Task: estimate the strained cells' stresses (r2SCAN) result for AgZn2InS4 (space group Pmn21) (temperature: 900, bands: hse06, carriers: holes, doping: 19).
Answer: longitudinal modulus, as AMSET was given it 100 GPa

Q: What does strained cells' stresses (r2SCAN) give for La4In4O11 (space group P1)?
A: The longitudinal modulus, as AMSET was given it is 195 GPa.

Q: What does strained cells' stresses (r2SCAN+rVV10) give for K1 Pt2 Se3 (space group R-3m, no. 166)?
A: The longitudinal modulus, as AMSET was given it is 59 GPa.

Task: estimate the strained cells' stresses (r2SCAN) result for zinc-blende Ge<sub>0.5</sub>Si<sub>0.5</sub>.
Answer: longitudinal modulus, as AMSET was given it 170 GPa

Q: What does strained cells' stresses (r2SCAN+rVV10) give for Cu2InAlTe4 (space group I-4)?
A: The longitudinal modulus, as AMSET was given it is 87 GPa.

Task: estimate the strained cells' stresses (r2SCAN) result for O4 Te1 Zn1 (space group P2/c, no. 13).
Answer: longitudinal modulus, as AMSET was given it 237 GPa

Q: What does strained cells' stresses (r2SCAN+rVV10) give for Bi1 O6 Sc1 Te1 (space group P-31c, no. 163)?
A: The longitudinal modulus, as AMSET was given it is 229 GPa.

Task: estimate the strained cells' stresses (r2SCAN+rVV10) result for P1 Se2 (space group P2<sub>1</sub>, no. 4).
Answer: longitudinal modulus, as AMSET was given it 28 GPa

Q: What does strained cells' stresses (r2SCAN) give for MgAl2GeN4 (space group Pmn21) (temperature: 300, bands: hse06, carriers: holes, doping: 19)?
A: The longitudinal modulus, as AMSET was given it is 332 GPa.

Q: What does strained cells' stresses (r2SCAN+rVV10) give for orthorhombic zinc tin nitride (space group Pna2<sub>1</sub>, no. 33)?
A: The longitudinal modulus, as AMSET was given it is 248 GPa.

Task: estimate the strained cells' stresses (r2SCAN) result for Li2 O2 Pt1 (space group Immm, no. 71).
Answer: longitudinal modulus, as AMSET was given it 166 GPa

Task: estimate the strained cells' stresses (r2SCAN+U) result for Cu2 O7 Sr4 (space group P2<sub>1</sub>/c, no. 14).
Answer: longitudinal modulus, as AMSET was given it 184 GPa

Task: estimate the strained cells' stresses (r2SCAN) result for chalcopyrite-type NaPN<sub>2</sub>.
Answer: longitudinal modulus, as AMSET was given it 266 GPa

Q: What does strained cells' stresses (r2SCAN+rVV10) give for Ce3 Pt3 Sb4 (space group I-43d, no. 220) (temperature: 600, carriers: electrons, doping: 19)?
A: The longitudinal modulus, as AMSET was given it is 177 GPa.

Q: What does strained cells' stresses (r2SCAN+rVV10) give for Ag1 Ba1 F1 Te1 (space group P4/nmm, no. 129)?
A: The longitudinal modulus, as AMSET was given it is 74 GPa.

Q: What does strained cells' stresses (r2SCAN) give for Cd1 Ge2 P4 Zn1 (space group I-4, no. 82)?
A: The longitudinal modulus, as AMSET was given it is 140 GPa.

Task: estimate the strained cells' stresses (r2SCAN) result for Ba4 O6 Ti1 (space group R-3c, no. 167).
Answer: longitudinal modulus, as AMSET was given it 140 GPa

Q: What does strained cells' stresses (r2SCAN) give for cristobalite-type BAsO4 (space group I-4)?
A: The longitudinal modulus, as AMSET was given it is 120 GPa.

Q: What does strained cells' stresses (r2SCAN+rVV10) give for In1 Sn1 Te3 (space group R-3, no. 148) (temperature: 900, bands: hse06, carriers: electrons, doping: 19)?
A: The longitudinal modulus, as AMSET was given it is 43 GPa.

Q: What does strained cells' stresses (r2SCAN) give for AgGa3As2Se2 (space group P-4m2)?
A: The longitudinal modulus, as AMSET was given it is 102 GPa.